Within r2SCAN meta-GGA, intermetallic VPtAl (F-43m) (keeping the TaPtAl lattice) is found to have an avg. NN distance rNN of 2.613 Å and an average V-site bond length (4 nearest neighbors) of 2.613 Å. Zr3Si5 (P-62m) was studied in MACE-MPA-0 (machine-learned potential) (remark: without LO-TO splitting), where its maximum zone-center phonon frequency (no LO-TO splitting) equals 398 cm⁻¹. intermetallic NbAuLi (Cmme) (at 3 gigapascals) was studied in PET-OMat-S (machine-learned potential), where its frequency of the lowest Γ-point optical mode (negative values denote imaginary frequencies) equals 35.58 cm⁻¹. Within r2SCAN meta-GGA, CdZn5S4Se2 (P3m1) is found to have an enthalpy of formation of -0.9 eV/atom. MgZnPbSnS4 (P2/m) was studied in r2SCAN meta-GGA (remark: doubtful: the gap is so narrow that the bands may be crossed or inverted), where its computed Eg^dir equals 0.446 eV. Within r2SCAN meta-GGA, Co3Si2 (cobalt silicide) (R-3m) is found to have a N(E) within ~0.2 eV of EF of 0.611 states/eV per atom, a near-EF spin polarization of -57.73 % and a highest spin magnetic moment among all atomic sites of 0.610 μ_B. Within DFT (PBEsol), Ag2Cu2TiTe4 (I-42m) is found to have a computed bandgap of 1.0 eV. Within DFT (PBEsol), ordered Hf0.5Zr0.5O2 (Pmn2_1) ([100] axis strained uniaxially by -1.5%) (remark: without LO-TO splitting) is found to have a maximum zone-center phonon frequency (no LO-TO splitting) of 688 cm⁻¹. Within DFT (PBEsol), intermetallic Pt2NiAl3 (R3m) ((11-20) in-plane biaxial strain of +0.5%) is found to have a computed bandgap of 0.0 eV. Sb2S2Se (R-3m) (-1.5% biaxial strain in the (0001) plane) was studied in PET-MAD-S 1.6+D3(BJ) (machine-learned potential), where its strain energy equals 2.696 meV/atom and its mean in-plane stress σ∥ (positive = tensile) equals -1.168 GPa. Within r2SCAN meta-GGA, Ru2Co2Ni (P2/m) (-2% biaxial strain in the (001) plane) is found to have a mean atomic volume of 12 Å^3/atom. Ti2CoRuPt2Al2 (C222) was studied in PET-OMat-S (machine-learned potential) (remark: doubtful: it relaxed to a cell whose proportions differ from the given one's by over 8%), where its mean atomic volume equals 14 Å^3/atom. intermetallic HfIrSn (F-43m) was studied in PET-OMat-S (machine-learned potential), where its B0 equals 137 GPa. Within r2SCAN meta-GGA, intermetallic Ir2NiGa (P4/mmm) is found to have a mean atomic volume of 13 Å^3/atom. Mg2Zn3Se4Te (Imm2) (at 8 gigapascals) was studied in SevenNet-0 (machine-learned potential), where its mean atomic volume equals 23 Å^3/atom. Within vdW-DF-cx, Hg5BeSe2Te4 (P3m1) is found to have a computed bandgap of 0.0 eV. Within GAM, BaSrCdBr6 (barium strontium cadmium bromide) (Imm2) (remark: doubtful) is found to have a harmonic mean of the directional hole effective masses of 1.119 m0. Within MACE-MPA-0 (machine-learned potential), CsCaN3O6 (R3) is found to have an enthalpy of formation of -1.2 eV/atom. MgHfIr2 (Fm-3m) was studied in LAK, where its computed bandgap equals 0.0 eV. Within vdW-DF3-opt2, Sr2AuSb (Amm2) is found to have an isotropic shear modulus μ (Hill approximation) of 18.19 GPa, an E_VRH of 47.42 GPa, a ΔE (vs. Fm-3m phase) of 59.49 meV/atom, a Hill-averaged Poisson ratio of 0.303, a longitudinal sound speed in the polycrystalline material of 3.135 km s⁻¹ and a polycrystalline shear wave velocity of 1.665 km s⁻¹. Within SCAN, Cs2KRbAg2Sb2 (Pm) (remark: doubtful: it includes the strain energy of another functional's geometry) is found to have a CsRbAgSb–CsKAgSb mixing energy (Ama2 endmembers as reference) of -0.350 meV/atom. intermetallic Sr8RuIr3 (Pm-3m) was studied in OFR2, where its N(E) within ~0.4 eV of EF equals 0.752 states/eV per atom. intermetallic Ti2CuAl3 (R-3m) ((11-20) in-plane biaxial strain of +0.75%) was studied in EAM (force field) (remark: doubtful: it relaxed to a cell whose proportions differ from the given one's by over 8%), where its mean atomic volume equals 16 Å^3/atom. SrCaPtAl (R3m) was studied in r2SCAN meta-GGA, where its mean atomic volume equals 32 Å^3/atom.